Computed values

F on O's site next to N on O's site in monoclinic ZrO2 (space group P21/c) (charge +1, spin 1/2, on the O site with 3 Zr at a mean 2.09 Å and the O site with 3 Zr at a mean 2.09 Å, about C1 symmetry, nucleus: O with 3 Zr at 2.06 to 2.15 Å, 2.87 Å from the atom with the most spin) was studied in r2SCAN on HSE06 geometries (remark: this charge is never the stable one; the sign means little, as η is near 1), where its quadrupole coupling eQVzz/h of ¹⁷O equals -0.35 MHz.
A Ta-for-Hf substitution in ordered Hf0.5Zr0.5O2 (space group Pc, no. 7) (polar orthorhombic phase, Hf and Zr in alternate (001) planes, charge -1, spin 1, about C1 symmetry, nucleus: O with 2 Zr at 2.12 to 2.25 Å, 1 Hf at 2.16 Å and 1 Ta at 2.17 Å, 2.17 Å from the atom with the most spin) was studied in r2SCAN on HSE06 geometries, where its quadrupole coupling eQVzz/h of ¹⁷O equals -1.73 MHz and its net spin on the atom (in its Voronoi cell) equals 0.075 electrons.
Si on Hf's site next to a vacancy of O in HfO2 (space group Pca21) (charge -1, spin 1/2, on the O site with 3 Hf at a mean 2.10 Å, about C1 symmetry, nucleus: O with 1 Si at 1.75 Å and 2 Hf at 2.08 to 2.24 Å, 1.75 Å from the atom with the most spin) was studied in PBEsol on HSE06 geometries (remark: the electron may be partly the host's own; the sign means little, as η is near 1), where its quadrupole coupling eQVzz/h of ¹⁷O equals -2.72 MHz.
Within r2SCAN on HSE06 geometries, an Ag-for-Sn substitution in cassiterite (SnO2) (charge -1, spin 1, about D2h symmetry, nucleus: O with 2 Sn at 2.02 Å and 1 Ag at 2.12 Å, 2.12 Å from the atom with the most spin, mean of 2 alike) is found to have a quadrupole coupling eQVzz/h of ¹⁷O of 7.25 MHz and a net spin on the atom (in its Voronoi cell) of 0.148 electrons.
A defect pair of a F-for-O substitution and a Zr vacancy in zircon (ZrSiO4) (charge 0, spin 1/2, about C1 symmetry, nucleus: O with 1 Si at 1.63 Å and 2 Zr at 2.13 to 2.29 Å, 2.84 Å from the atom with the most spin) was studied in PBEsol on HSE06 geometries (remark: this charge is never the stable one; the sign means little, as η is near 1), where its quadrupole coupling eQVzz/h of ¹⁷O equals 2.49 MHz.
Within r2SCAN on HSE06 geometries, a defect pair of a N-for-O substitution and a N-for-O substitution in cubic Y2O3 (charge -1, spin 1/2, about C2 symmetry, nucleus: O with 4 Y at 2.25 to 2.37 Å, 2.97 Å from the atom with the most spin, mean of 2 alike) (remark: this charge is never the stable one) is found to have a quadrupole coupling eQVzz/h of ¹⁷O of -0.74 MHz and a net spin on the atom (in its Voronoi cell) of 0.008 electrons.
Within r2SCAN on HSE06 geometries, a defect pair of a Ti-for-Hf substitution and an O vacancy in hafnon (HfSiO4) (charge +1, spin 1/2, about Cs symmetry, nucleus: O with 1 Si at 1.62 Å, 1 Ti at 2.02 Å and 1 Hf at 2.20 Å, 2.02 Å from the atom with the most spin) (remark: the sign means little, as η is near 1) is found to have a quadrupole coupling eQVzz/h of ¹⁷O of -2.46 MHz.
Within PBEsol on HSE06 geometries, an Au-for-Al substitution in corundum (Al2O3) (charge +1, spin 1/2, about C1 symmetry, nucleus: O with 3 Al at 1.84 to 2.00 Å and 1 Au at 2.16 Å, 2.16 Å from the atom with the most spin) (remark: the sign means little, as η is near 1) is found to have a quadrupole coupling eQVzz/h of ¹⁷O of 2.83 MHz.
Within r2SCAN on HSE06 geometries, a defect pair of a N-for-O substitution and a Na-for-Mg substitution in cubic MgO (space group Fm-3m, no. 225) (charge +3, spin 1/2, about C1 symmetry, nucleus: O with 1 N at 1.37 Å and 6 Mg at 2.18 to 2.47 Å, 1.37 Å from the atom with the most spin) is found to have a quadrupole coupling eQVzz/h of ¹⁷O of -12.5 MHz and a net spin on the atom (in its Voronoi cell) of 0.145 electrons.
A defect pair of an Al-for-Ga substitution and a Li-for-Ga substitution in beta-Ga2O3 (space group C2/m, no. 12) (charge +1, spin 3/2, on the Ga site with 4 O at a mean 1.84 Å and the Ga site with 6 O at a mean 2.00 Å, about C1 symmetry, nucleus: O with 2 Ga at 1.89 to 2.01 Å and 1 Li at 1.93 Å, 3.05 Å from the atom with the most spin) was studied in r2SCAN on HSE06 geometries (remark: the ground state is unsure), where its quadrupole coupling eQVzz/h of ¹⁷O equals -10.7 MHz and its net spin on the atom (in its Voronoi cell) equals 0.747 electrons.
Within PBEsol on HSE06 geometries, a defect pair of an O-for-P substitution and a Si-for-Ga substitution in zinc blende GaP (space group F-43m, no. 216) (charge -1, spin 1/2, about C1 symmetry, nucleus: O with 1 Si at 1.60 Å and 1 Ga at 1.94 Å, part of the defect, 2.87 Å from the atom with the most spin) (remark: this charge is never the stable one) is found to have a quadrupole coupling eQVzz/h of ¹⁷O of -5.67 MHz and a net spin on the atom (in its Voronoi cell) of 0.028 electrons.
Pt on Ge's site in rutile GeO2 (space group P42/mnm) (charge +1, spin 1/2, about D2h symmetry, nucleus: O with 1 Pt at 1.91 Å and 2 Ge at 1.92 Å, 1.91 Å from the atom with the most spin, mean of 2 alike) was studied in r2SCAN on HSE06 geometries (remark: the sign means little, as η is near 1), where its quadrupole coupling eQVzz/h of ¹⁷O equals 6.38 MHz.
Within r2SCAN on HSE06 geometries, a defect pair of an Al-for-Ti substitution and H at an interstitial site in antiferrodistortive SrTiO3 (charge +1, spin 1/2, about C1 symmetry, nucleus: O with 2 Ti at 1.93 to 2.00 Å and 2 Sr at 2.65 to 2.66 Å, 2.8 Å from the atom with the most spin) (remark: some of the distortion may be the host's own) is found to have a quadrupole coupling eQVzz/h of ¹⁷O of -1.16 MHz and a net spin on the atom (in its Voronoi cell) of 0.046 electrons.
A defect pair of a Si-for-La substitution and a Zr-for-La substitution in A-type La2O3 (charge +1, spin 1/2, about Cs symmetry, nucleus: O with 5 La at 2.45 to 2.89 Å, 3.31 Å from the atom with the most spin, mean of 2 alike) was studied in r2SCAN on HSE06 geometries (remark: this charge is never the stable one), where its quadrupole coupling eQVzz/h of ¹⁷O equals 0.84 MHz and its net spin on the atom (in its Voronoi cell) equals 0.016 electrons.
Within r2SCAN on HSE06 geometries, a defect pair of a Hf-for-In substitution and interstitial O in cubic In2O3 (charge 0, spin 1/2, on the In site with 6 O at a mean 2.19 Å, about C1 symmetry, nucleus: O with 3 In at 2.11 to 2.23 Å and 1 Hf at 2.16 Å, 2.49 Å from the atom with the most spin) (remark: this charge is never the stable one) is found to have a quadrupole coupling eQVzz/h of ¹⁷O of -0.86 MHz and a net spin on the atom (in its Voronoi cell) of 0.026 electrons.
A Re-for-Zn substitution in wurtzite ZnO (charge +3, spin 1, about C3v symmetry, nucleus: O with 1 Re at 1.86 Å and 3 Zn at 2.12 to 2.23 Å, 1.86 Å from the atom with the most spin, mean of 3 alike) was studied in r2SCAN on HSE06 geometries, where its quadrupole coupling eQVzz/h of ¹⁷O equals 3.97 MHz and its net spin on the atom (in its Voronoi cell) equals 0.093 electrons.
A defect pair of a Hf-for-Si substitution and a Zr-for-Si substitution in alpha-quartz SiO2 (charge -1, spin 1/2, about C1 symmetry, nucleus: O with 1 Hf at 1.92 Å and 1 Zr at 1.98 Å, 1.98 Å from the atom with the most spin) was studied in DD-PBE0 on HSE06 geometries (remark: a lower, rearranged state exists; the sign means little, as η is near 1), where its quadrupole coupling eQVzz/h of ¹⁷O equals 1.25 MHz.
An Au-for-Ga substitution in monoclinic InGaZnO4 (space group P2/m, no. 10) (Ga and Zn ordered in rows, charge -1, spin 1/2, about Cs symmetry, nucleus: O with 1 Ga at 1.82 Å, 2 Zn at 1.92 to 2.12 Å and 1 Au at 2.26 Å, 2.26 Å from the atom with the most spin, mean of 2 alike) was studied in r2SCAN on HSE06 geometries, where its quadrupole coupling eQVzz/h of ¹⁷O equals 3.20 MHz and its net spin on the atom (in its Voronoi cell) equals 0.104 electrons.
A defect pair of a N antisite on the B site and an O-for-N substitution in hexagonal BN (at the measured lattice, charge 0, spin 1/2, about Cs symmetry, nucleus: O with 2 B at 1.37 Å, part of the defect, 2.3 Å from the atom with the most spin) was studied in r2SCAN on HSE06 geometries, where its quadrupole coupling eQVzz/h of ¹⁷O equals 5.88 MHz and its net spin on the atom (in its Voronoi cell) equals 0.026 electrons.